{"compound": "gaseous Mo(GeH3O)(OH)Cl2", "method": "ωB97M-V//ωB97X-D3(BJ)", "remark": "the singlet is spin-contaminated, so the true gap may be twice this", "energy of the singlet relative to the triplet [kJ/mol]": 34.0}
{"compound": "gaseous MoCl3F", "method": "ωB97M-V//ωB97X-D3(BJ)", "remark": "the singlet is spin-contaminated, so the true gap may be twice this", "energy of the singlet relative to the triplet [kJ/mol]": 34.8}
{"compound": "gaseous MoClF3", "method": "PW6B95-D3(BJ)//ωB97X-D3(BJ)", "remark": "the singlet is spin-contaminated, so the true gap may be twice this", "energy of the singlet relative to the triplet [kJ/mol]": 36.0}